Calculated properties

r2SCAN+rVV10 gives the reaction SiH2Cl2(g) → SiH2Cl* + Cl* (dissociative adsorption) at two bonded surface atoms (bare Ge and bare Ge) on Ge(110) with H termination away from the reaction site (surface cell area 1.36 nm²) a length of the new Si-Ge bond in the product of 2.39 Å and a length of the new Cl-Ge bond in the product of 2.21 Å.
r2SCAN meta-GGA predicts that an O atom (bonded to 1 In and 3 Zn; to 1 In and 2 Zn without the defect; 3.98 Å from the defect) at interstitial H (charge -1; as a hydroxyl; nearest metals Zn at 2.4 Å, Zn at 2.5 Å, In at 2.5 Å, Zn at 2.5 Å and In at 2.9 Å) in amorphous In-Ga-Zn oxide (In:Ga:Zn = 5:1:6) (remark: not checked against measurements; a learned potential made the glass; metals trap two of the electrons, and in HSE06 such forms are almost never as stable as charge +1; includes a lasting rearrangement of the glass; without the cell's charged background, about 0.2 eV higher per unit of positive charge; with the core hole its sign may differ) has an initial-state O 1s binding-energy shift (relative to its element's mean in the defect-free film) of -0.34 eV and an initial-state O 1s binding-energy shift (relative to the same atom without the defect) of -0.10 eV.
r2SCAN-D4/SMD//B3LYP-D4 predicts that the aqueous cleavage of the Ge-O bond of Ge(OH)3-OGeH3 (a cluster model of GeO2) by H2O2 (keeping its O-O bond) (3 further explicit waters, etchant at 1 mol/L, associative path) (remark: this method missed its lab check) has a Gibbs energy of the reactant complex relative to the separated reactants (25 °C) of 12.4 kJ/mol, a Gibbs energy of the first intermediate relative to the separated reactants (adduct, 25 °C) of 37.7 kJ/mol, a Gibbs energy of the second transition state relative to the separated reactants (H transfer, 25 °C) of 37.0 kJ/mol, a Gibbs energy of the second intermediate relative to the separated reactants (adduct, 25 °C) of 34.7 kJ/mol, a Gibbs energy of the third intermediate relative to the separated reactants (adduct, 25 °C) of 29.3 kJ/mol and a Gibbs energy of the fourth transition state relative to the separated reactants (Ge-O breaks, 25 °C) of 41.5 kJ/mol.
PBE0-D3(BJ)/SMD//B3LYP-D4 predicts that the aqueous oxidation of the Si-Sn bond of SiH3-SnH3 (a cluster model of SiGeSn) by H2O2 (3 further explicit waters, etchant at 1 mol/L, multistep oxidation) (remark: this method missed its lab check) has a Gibbs energy barrier at 25 °C (largest rise from the reactants or any minimum reached first) of 109.0 kJ/mol and a log10 of the Eyring rate per bond in s⁻¹ (25 °C, 1 mol/L of etchant) of -6.3.
a collision-limit estimate on ωB97M(2)//PBE0-D3(BJ) with Lindemann falloff gives the gas-phase reaction Mo((CH3)3CN)2Cl2 → Mo((CH3)3CN)Cl2 + (CH3)3CN (remark: not checked against measurements; a species has a lower, rearranged form) a log10 of an upper bound on the rate constant in s⁻¹ (300 °C, in 100 Pa of N2) of -20.5.
ωB97M-V//ωB97X-D3(BJ) gives the gas-phase dissociation Mn(MeCp)(CO)2⁻ → Mn(CO)2 + MeCp⁻ (remark: not checked against measurements) a dissociation energy at 0 K of 3.28 eV.
BEEF-vdW on rev-vdW-DF2 geometries predicts that an ordered monolayer of the carboxylic acid C13H23F3O2 (R-COOH → RCOO* + H*, R = 12,12,12-trifluorododecyl, H* on a surface anion) on bare (0001) surface of α-Al2O3 (packing density 3.83 molecules/nm², 3 per supercell) (remark: not checked against measurements; includes a rearrangement of the surface; a surface atom has sunk, which raises the work function, and another form may be as low) has a reaction energy per molecule (from the uncoated surface and the gas, negative if favourable) of -3.05 eV.
optB88-vdW//rev-vdW-DF2 predicts that MoO2Cl2* dissociation to MoO2Cl* + Cl* over Cl-precovered (4.8 nm⁻²), Si-terminated tetragonal MoSi2(112) (1.24 nm² surface supercell) (remark: the same calculation in rev-vdW-DF2 missed its lab check on clean surfaces' barriers; the surface itself rearranges; the layer rearranges into a higher form than its reference, and a lower one may exist) has an activation barrier from the adsorbed reactant of 0.26 eV, an energy of the transition state relative to the gas-phase reactant of -1.36 eV and an energy of the transition state less that on the clean surface, both relative to the gas of 1.44 eV.